First-principles data

Compound & System & Functional & Remark & ECN_av(Hf) & Mean Hf bond distance [Å] & Average Bader charge of Hf [e] & Average change in the vectors between bonded atoms far from any dopant [Å] \\
\hline
freestanding ZrO₂ membrane with (001) faces and 6 cation layers, derived from the polar oIII polymorph (Pca2_1) & polar axis c, 1×2 cell, with 2 × (OH⁻ added on the positive face and H⁺ added on the negative face), doped with 1 Hf for Zr per 53 Å² cell, dopants in the outermost cation layer at the polarization's positive face & r2SCAN+rVV10 & not checked against measurements & 5.7 & 2.078 & 2.62 & 0.00 \\